First-principles data

Experimentally, SnO2 (P42/mnm) has an electron affinity of 4.3 eV. HSE06@PBE predicts that the (0001) surface plane of SnO2 (tin(IV) oxide) (P3_221) (thickness t = 14.6 Å) has an electron affinity of 5.46 eV.

r2SCAN+rVV10 gives a two-dimensional (2D) nanosheet of Sn2Ge2Se3S (remark: doubtful) an electron affinity of 3.81 eV.